Calculated properties

- a-SiO2 slab with 4.1 surface OH per nm², reaction O-H* + Ru(EtCp)2 → O-Ru(EtCp)* + EtCpH (Ru(EtCp)2 = bis(ethylcyclopentadienyl)ruthenium) at a full inhibitor layer of benzotriazole (bound by benzotriazole + OH* → C6H4N3* + H2O; 2.1 per nm²), surface cell area 1.45 nm², p = 10 Pa: transition-state theory on rev-vdW-DF2//r2SCAN+rVV10 (remark: not checked against measurements; one patch of a glass that a learned potential made; the separated products may be too high; the slab has a lower form; with estimated vibrations) log10 of the desorption rate constant of the gaseous product in s⁻¹ at 250 °C 11.1